Crystal  Space group  Case  Method  Remark  Result
double perovskite Sr2InTaO6  -  Ti_Ta center  r2SCAN with HSE06 band edges  further charges may be stable  emission bandwidth at 300 K for electron capture by a center of charge 0 0.63 eV
K3Na2SnP3  Cmce  C on P's site, site 8f at 0 0.2 0.41  DD-RSH-CAM  -  transition level ε(+2/+3) measured from the VBM 0.03 eV; transition level ε(+2/+3) measured down from the CBM 2.23 eV; transition level ε(+1/+2) measured from the VBM 0.36 eV; transition level ε(+1/+2) measured down from the CBM 1.90 eV; transition level ε(0/+1) measured from the VBM 0.67 eV; donor ionization energy (0/+1) 1.59 eV